Compound; Symmetry; Method; Wavelength of the reflectance dip [nm]; R_min at the reflectivity dip [%]
Na3Pd3In2; P-62m; r2SCAN; 660; 47
Ca2AgZn3Sn4; P-4m2; r2SCAN; 570; 51
LaRuSiN; P4/nmm; r2SCAN; 680; 27
BaSrAuGeSi2; Fmmm; r2SCAN; 720; 40
La4PTe3; Cmmm; r²SCAN+rVV10; 670; 12
Fe4NiPt5; P4/mmm; r2SCAN; 720; 56
NiGaSi; F-43m; r2SCAN; 600; 29
Mg2InAl; R-3m; r2SCAN; 690; 71